sodium metaantimonate (NaSbO₃) (Cmcm), ε_[010] = +2%, uniaxial
functional: LAK
remark: doubtful
hole effective mass (harmonic mean over directions): 1.518 m_e

bismuth diselenide (BiSe₂) (C2/m)
functional: r2SCAN+D3(BJ)
hole effective mass (harmonic mean over directions): 0.245 m_e